DFT results

We ran PBEsol ΔSCF on r2SCAN geometries on a Mg substitutional on Zn next to a Si substitutional on Zn in wurtzite zinc oxide in P63mc, no. 186 (charge +2, atom: Mg with 4 O at 1.94 to 2.06 Å, part of the defect) (remark: such values missed their lab check, which had only other elements; the frozen core may make Mg's shifts 10 to 20% too large) and found that its core-level Mg 2p binding-energy shift (relative to Mg on Zn's site at charge 0) is 1.12 eV. We ran HSE06 on r2SCAN+rVV10 geometries on aluminum and niobium co-doped tetragonal-phase HfO2 (P42/nmc), at 6.25% and 6.25% of cation sites, respectively (stress-free, one quasi-random Hf28Al2Nb2O64 cell) (remark: not checked against measurements; the tetragonal cell is distorted, and is tetragonal only on average) and found that its computed band gap (counting any defect levels) is 4.7 eV. We ran ωB97M-V/SMD//B3LYP-D4 on the aqueous cleavage of the Si-Si bond of Si(SiH3)(OH)2-SiH3 (a cluster model of silicon) by H3PO4 (3 further explicit waters, etchant at 1 mol/L, direct path with no adduct) (remark: this method missed its lab check) and found that its gas-phase electronic part of the Gibbs energy barrier at 25 °C is -25.7 kJ/mol, its continuum solvation part of the Gibbs energy barrier at 25 °C is 53.3 kJ/mol, its zero-point part of the Gibbs energy barrier at 25 °C is 5.0 kJ/mol, its thermal enthalpy part of the Gibbs energy barrier at 25 °C is -5.1 kJ/mol and its entropic (-TΔS) part of the Gibbs energy barrier at 25 °C is 64.6 kJ/mol. When HfCl4 adsorbed on a full inhibitor layer of butylamine (bound by BuNH2 → C4H10N* + ½ H2; 2.5 per nm²), less one molecule per cell, on bare Ru(0001) slab (1.57 nm² cell) is calculated with transition-state theory on r2SCAN+rVV10 (remark: not checked against measurements; with estimated vibrations), the Arrhenius activation energy of molecular desorption (250 °C) is 2.97 eV, the log10 of the prefactor of molecular desorption in s⁻¹ (250 °C) is 17.6, the log10 of the rate constant of molecular desorption in s⁻¹ (150 °C) is -17.8, the log10 of the rate constant of molecular desorption in s⁻¹ (250 °C) is -11.1 and the log10 of the rate constant of molecular desorption in s⁻¹ (350 °C) is -6.5. When Ti on Si's site in beta-Si3N4 in P63/m (net spin 1 μB at charge -1 and 2 μB at charge -2) is calculated with r²SCAN (remark: such values missed their lab check), the relaxation energy (charge -1, from the geometry of charge -2) is 0.72 eV, the Huang Rhys factor (charge -1, from the geometry of charge -2) is 14, the effective phonon energy (charge -1, along the -1/-2 configuration coordinate) is 40 meV, the relaxation energy (charge -2, from the geometry of charge -1) is 0.66 eV, the Huang Rhys factor (charge -2, from the geometry of charge -1) is 13 and the effective phonon energy (charge -2, along the -1/-2 configuration coordinate) is 39 meV. When a self-supporting film (orientation (111), thickness 1.86 nm) of cubic copper (Cu) in Fm-3m, no. 225 (9 atomic layers, with 9 O atoms/nm² adsorbed in an ordered layer on the top face) is calculated with RPBE on rescaled r2SCAN geometries (remark: not checked against measurements), the adsorption energy per O atom (against ½ O2, negative if bound, without zero-point energy) is -0.74 eV. We ran LAK on r2SCAN geometries on an O atom (bonded to 1 In, 1 Ga and 2 Zn; 3.90 Å from the defect) at an O vacancy holding two H (charge +2; as one H on metal and a hydroxyl; the missing O was bonded to 1 In and 2 Ga; nearest metals Ga at 2.0 Å, In at 2.0 Å, Ga at 2.5 Å, Zn at 3.5 Å and Ga at 3.5 Å) in In-Ga-Zn oxide (amorphous, 2:3:1 metal atomic ratio) (remark: such values missed their lab check; a learned potential made the glass) and found that its quadrupole coupling C_Q of ¹⁷O is 2.63 MHz. We ran r²SCAN on an O atom (bonded to 1 In, 1 Ga and 1 Zn; 3.06 Å from the defect) at interstitial H (charge -1; as H on metal; nearest metals In at 1.7 Å, Ga at 2.5 Å, Ga at 2.6 Å, Zn at 3.2 Å and Ga at 3.3 Å) in In-Ga-Zn oxide (amorphous, 2:2:1 metal atomic ratio) (remark: such values missed their lab check; a learned potential made the glass; usually not the lowest form at this charge; includes a lasting rearrangement of the glass; the sign means little, as η is near 1) and found that its quadrupole coupling C_Q of ¹⁷O is -3.31 MHz and its field-gradient asymmetry η is 0.95. We ran r2SCAN+rVV10 on an O atom (in C5H9O2; bonded to C, and to Si of the surface; accepting an H bond from O) of reacted acetylacetone (enol) (turned into C5H9O2 (with H from the slab, on Si)) on hydrogen-passivated Si0.5Ge0.5(100)-2×1 surface (one H on each dimer atom) (coverage 0.82 per nm²) (remark: one random arrangement of the alloy; other products may be lower) and found that its bond length O-C is 1.46 Å, its bond length O-Si (to the surface) is 1.66 Å, its hydrogen-bond length from H to its acceptor (accepted from O) is 1.83 Å and its height above the adsorbate-free surface's top heavy atom is 1.5 Å. We ran r2SCAN ΔSCF on a hafnium–oxygen divacancy in monoclinic hafnium oxide (charge -2, on the O site with 3 Hf at 2.04 to 2.14 Å, atom: Hf with 6 O at 1.92 to 2.25 Å, 2.3 Å from the defect) (remark: such values missed their lab check, which had only other elements; the frozen core may make Hf's shifts 10 to 20% too large) and found that its core-level Hf 4f binding-energy shift (relative to the perfect crystal) is -0.46 eV, its initial-state part of the Hf 4f shift (relative to the perfect crystal) is -0.47 eV and its final-state (screening) part of the Hf 4f shift (relative to the perfect crystal) is 0.01 eV. We ran ωB97M-V//ωB97X-D3(BJ) on the dissociative attachment process e + CrOF4 → F + CrOF3⁻ in the gas phase (remark: not checked against measurements; far from the other functionals) and found that its thermochemical threshold energy at 0 K is -2.71 eV. We ran HSE06 (relaxed in HSE06) on interstitial O in amorphous In-Ga oxide (In:Ga = 1:1) (at a site where it rests at charge 0 as a peroxide ion, with O bonded to Ga at 1.91 Å, In at 2.34 Å, and O bonded to In at 2.13 Å, In at 2.28 Å) (remark: a learned potential made the glass; not checked against measurements, and a related check on crystals missed; the RPA puts such levels lower in energy; one site in one model; includes a lasting rearrangement of the glass) and found that its transition level below conduction band (0/-2) is 1.24 eV. When HfSi2 in Cmcm (stoichiometric crystal) is calculated with RPBE + transition-state theory with r2SCAN vibrations (remark: the same calculation in r2SCAN missed its lab check on diffusion in compounds; a lower path may exist), the Arrhenius activation energy at 300 °C of the net-transport (not tracer) diffusivity of Si (along a) is 1.93 eV, the log10 of the net-transport (not tracer) diffusivity of Si in cm²/s at 100 °C (along a) is -27.6, the log10 of the net-transport (not tracer) diffusivity of Si in cm²/s at 300 °C (along a) is -18.5 and the log10 of the net-transport (not tracer) diffusivity of Si in cm²/s at 400 °C (along a) is -16.0. When the reaction NHN* → NH* + N* on N/Ti-terminated TiN(100) is calculated with harmonic transition-state theory on r2SCAN+rVV10//rev-vdW-DF2 (remark: the same calculation in rev-vdW-DF2 missed its lab check on barriers; a much lower path may exist), the log10 of the forward rate constant in s⁻¹ (200 °C) is -7.4, the log10 of the forward rate constant in s⁻¹ (300 °C) is -3.8, the log10 of the forward rate constant in s⁻¹ (400 °C) is -1.3 and the log10 of the backward rate constant in s⁻¹ (300 °C, per site at unit coverages) is -0.7. We ran LAK on r2SCAN geometries on an O atom (bonded to 2 In and 1 Ga; to 2 In and 2 Ga without the defect; 3.42 Å from the defect) at an O vacancy (charge +2; the missing O was bonded to 1 In and 2 Ga; nearest metals In at 1.9 Å, Ga at 2.0 Å, Ga at 2.1 Å, In at 3.3 Å and In at 3.4 Å) in a-In-Ga-O (cation ratio In:Ga = 1:2) (remark: such values missed their lab check; a learned potential made the glass; includes a lasting rearrangement of the glass) and found that its quadrupole coupling C_Q of ¹⁷O is 3.44 MHz. We ran rev-vdW-DF2//r2SCAN+rVV10 on the etch step (*Si)3CH + H2O(g) → (*Si)3C(OH) + H2(g) (H2O replacing H) on (000-1) face of 4H-SiC with one hydrogen atom bonded to every surface carbon atom (0.98 nm² cell) (remark: r2SCAN+rVV10 missed its lab check on barriers; a lower path may exist; on the hexagonally stacked one of this polytype's two terraces) and found that its activation barrier (from the adsorbed state) is 4.19 eV, its transition-state energy (relative to the separated reactants) is 4.05 eV, its reverse barrier (from the adsorbed products) is 2.83 eV and its overall barrier (largest rise from any state to a later one, desorption included) is 4.19 eV. We ran ωB97M-V//ωB97X-D3(BJ) on gaseous TaOCl⁻ (anion of: chlorooxotantalum) and found that its ground-state spin multiplicity is 2. When gaseous WOI2⁺ (doublet, cation of: diiodooxotungsten) is calculated with ωB97X-D3(BJ), the harmonic wavenumber (mode 1 of 6 in ascending order) is 43 cm-1, the harmonic wavenumber (mode 2 of 6 in ascending order) is 96 cm-1, the harmonic wavenumber (mode 3 of 6 in ascending order) is 207 cm-1, the harmonic wavenumber (mode 4 of 6 in ascending order) is 242 cm-1, the harmonic wavenumber (mode 5 of 6 in ascending order) is 317 cm-1 and the harmonic wavenumber (mode 6 of 6 in ascending order) is 1125 cm-1. We ran transition-state theory on optB88-vdW//r2SCAN+rVV10 on MoOCl4 adsorbed on a full inhibitor layer of ethanol (bound by EtOH + OH* → C2H5O* + H2O; 3.4 per nm²), less one molecule per cell, on amorphous SiO2 film surface with an areal OH density of 4.1/nm² (1.45 nm² cell, gas at 10 Pa) (remark: not checked against measurements; one patch of a glass that a learned potential made; the slab has a lower form; with estimated vibrations) and found that its log10 of the equilibrium fractional coverage by the intact molecule, ignoring reactions (400 °C) is -5.9. When the gas-phase dissociative ionization e⁻ + CoMe(CO) → CoMe⁺ + CO + 2 e⁻ is calculated with r2SCAN-D4//ωB97X-D3(BJ) (remark: not checked against measurements), the thermochemical threshold energy at 0 K is 9.50 eV. We ran scalar-relativistic CCSD(T) on the Ti + V system (two neutral atoms in free space) (lowest electronic state found, spin-unrestricted) (remark: unlike r2SCAN's) and found that its net number of unpaired spins (1.3 Å apart) is 3 and its net number of unpaired spins (1.4 Å apart) is 3. We ran HSE06 on r2SCAN+rVV10 geometries on rock salt Al0.75Sc0.25N with Gd on 8.33% of the cation sites (stress-free, one quasi-random Al32Sc12Gd4N48 cell) (remark: the same calculation in r2SCAN+rVV10 missed its lab check) and found that its energy relative to the wurtzite phase is 229.2 meV per formula unit. We ran PBE0-D3(BJ)//ωB97X-D3(BJ) on gaseous IrCl2Br (name: bromodichloroiridium) and found that its electronic energy of the singlet relative to the triplet is 0.32 eV and its electronic energy of the quintet relative to the triplet is 0.42 eV. We ran PBEsol ΔSCF on HSE06 geometries on an O atom (bonded to 2 Al at 1.79 to 1.83 Å and 1 Zn at 2.11 Å; 4.1 Å from the defect's centre; 0.6 Å into the amorphous Al2O3 from the interface) at an O vacancy with 2 N in place of 2 O beside it (charge +2; 1.2 Å into the amorphous Al2O3 from the interface) in a stack of amorphous Al2O3 on amorphous InGaZn4O7 (remark: atoms' shifts narrowly missed their lab check; one small model of the interface; includes a wider rearrangement of the stack; includes this model's interface dipole) and found that its core-level O 1s binding-energy shift (relative to the mean line inside the amorphous InGaZn4O7 without the defect) is 0.97 eV, its initial-state part of the O 1s shift (relative to the mean line inside the amorphous InGaZn4O7 without the defect) is 0.15 eV and its final-state (screening) part of the O 1s shift (relative to the mean line inside the amorphous InGaZn4O7 without the defect) is 0.82 eV.